First-principles data

Calculations on a neutral Mg vacancy (site 1 of 2) in MgZn2Te3 (Cm) (36-atom cell, from the pure elements) with MACE-MPA-0 (machine-learned potential) yield a defect formation energy of 2.8 eV.
With DFT-PBE, we obtain for a neutral W-on-Se antisite in a sheet of WSe2 (36-atom cell, W-rich) a defect formation energy of 5.4 eV.
Calculations on a neutral vacant niobium site (VNb) (next to 4 C and 2 N) in C1 N1 Nb2 (Pmm2, #25) (32 atoms per supercell, pure elements as reference) with DFT-PBE yield a defect formation energy of 4.3 eV.
Calculations on a neutral vacant zirconium site (VZr) in rock salt zirconium nitride (N-rich limit, 32-atom supercell) with DFT-PBE (remark: doubtful) yield a defect formation energy of -0.5 eV.
With TPSS, we obtain for a neutral vacant lanthanum site (VLa) in F1 La1 Mg2 Te3 (P6̄m2, #187) (+1.6% biaxial epitaxial strain on (0001) (ordered-phase indexing), 28-atom simulation cell, elemental phases as reference) (remark: doubtful: it includes the strain energy of another functional's geometry) a defect formation energy of 7.1 eV.
With DFT (LDA), we obtain for a neutral vacant titanium site (VTi) in C54-titanium disilicide (Ti-rich limit, 36-atom supercell) (remark: doubtful: it includes the strain energy of another functional's geometry) a defect formation energy of 4.2 eV.
With PET-MAD-S 1.6 (machine-learned potential), we obtain for a neutral sulfur-on-zinc antisite (SZn) in zinc blende ZnS (Zn-rich limit, 32-atom supercell) a defect formation energy of 6.7 eV.
With DFT (LDA), we obtain for a neutral Se-on-Zn antisite in pyrite-type ZnSe2 (Pa-3) (24-atom cell, Zn-rich) (remark: doubtful: it includes the strain energy of another functional's geometry) a defect formation energy of 3.3 eV.
Calculations on a neutral O interstitial in Na2AuSn (F-43m) (32-atom cell, from the pure elements) with WC (remark: doubtful: it includes the strain energy of another functional's geometry) yield a defect formation energy of -1.6 eV.
Calculations on a neutral silicon-on-germanium antisite (SiGe) (4-fold site) in ordered Sn₀.₅Ge₂Si₀.₅N₄ (C2/m, #12) (28 atoms per supercell, pure elements as reference) with DFT-PBE yield a defect formation energy of -1.5 eV.
Calculations on a neutral germanium-on-platinum antisite (GePt) (next to 2 Ge, 6 Pt and 2 Si) in ordered Pt₂Ge₀.₂₅Si₀.₇₅ (C2/m, #12) (24 atoms per supercell, pure elements as reference) with DFT-r2SCAN yield a defect formation energy of 2.6 eV.
With PET-MAD-S 1.6 (machine-learned potential), we obtain for a neutral vacant hafnium site (VHf) (site 2 of 3) in C1 Hf2 N1 (C2/m, #12) (24 atoms per supercell, pure elements as reference) a defect formation energy of 6.2 eV.
Calculations on a neutral vacant oxygen site (VO) (5-fold site) in orthorhombic potassium niobate (30 atoms per supercell, pure elements as reference) with MACE-MPA-0 (machine-learned potential) yield a defect formation energy of 4.8 eV.
Calculations on a neutral tin self-interstitial (Snᵢ) in niobium tin sulfide (NbSnS₄) (P3m1, #156) (24 atoms per supercell, pure elements as reference) with r2SCAN+rVV10 (remark: doubtful: it includes the strain energy of another functional's geometry) yield a defect formation energy of 0.7 eV.
With PW91, we obtain for a neutral C vacancy (next to 6 Hf) in Al4Hf2C5 (R-3m) (33-atom cell, from the pure elements) (remark: doubtful: it includes the strain energy of another functional's geometry) a defect formation energy of 1.7 eV.
With PBEsol+D3, we obtain for a neutral Cl vacancy (site 3 of 4) in Cs2SbCl6 (I41/amd) (36-atom cell, from the pure elements) (remark: doubtful: it includes the strain energy of another functional's geometry) a defect formation energy of 1.5 eV.